Computed values

| Compound | Symmetry | System | Theory | Result |
|---|---|---|---|---|
| 4H-carborundum | - | N(C)-Va(C) pair, 4H polytype, charge 0, Cs symmetry, atom: the defect's N, with 3 Si as neighbours | PBEsol at r²SCAN's lattice | Einstein wavenumber ν̃_E in the stiffest direction with the remaining atoms held fixed 690 cm⁻¹ |
| alpha-quartz silicon(IV) oxide | - | As(Si)-F(O) pair, charge 0, C1 symmetry, atom: the defect's F, with 1 Si as neighbours | r²SCAN | Einstein wavenumber ν̃_E in the stiffest direction with the remaining atoms held fixed 732 cm⁻¹; single-atom vibrational frequency along the axis of intermediate stiffness with all other atoms frozen 241 cm⁻¹; lowest vibrational wavenumber from the single-atom partial Hessian (all other atoms frozen) 224 cm⁻¹ |
| elemental silicon (Si) | - | B(Si)-Pt(Si) pair, charge 0, Cs but nearly C3v symmetry, atom: the defect's B, with 3 Si and 1 Pt as neighbours | r²SCAN | Einstein wavenumber ν̃_E in the stiffest direction with the remaining atoms held fixed 555 cm⁻¹; single-atom vibrational frequency along the axis of intermediate stiffness with all other atoms frozen 506 cm⁻¹; lowest vibrational wavenumber from the single-atom partial Hessian (all other atoms frozen) 478 cm⁻¹ |
| HfO2 | Pca21 | Si on Hf's site next to interstitial H, charge +1, C1 symmetry, atom: the defect's Si, with 6 O and 1 H as neighbours | r²SCAN | Einstein wavenumber ν̃_E in the stiffest direction with the remaining atoms held fixed 514 cm⁻¹; single-atom vibrational frequency along the axis of intermediate stiffness with all other atoms frozen 467 cm⁻¹; lowest vibrational wavenumber from the single-atom partial Hessian (all other atoms frozen) 433 cm⁻¹ |
| β-trisilicon tetranitride | P6_3/m | C(N) defect, charge 0, C3h symmetry, atom: the defect's C, with 3 Si as neighbours | HSE06 at r²SCAN's lattice | Einstein wavenumber ν̃_E in the stiffest direction with the remaining atoms held fixed 908 cm⁻¹ |